We ran LDA on a thin film exposing the (001) face of W2Mo (t ≈ 14 Å, outermost W atoms replaced with Ru) and found that its theoretical bandgap is 0.00 eV.